compound; space group; system; theory; surface energy [J/m²]
SnNi3(0001) surface; P63/mmc, #194; 10.5-Å-thick slab; SevenNet-0 (machine-learned potential); 1.20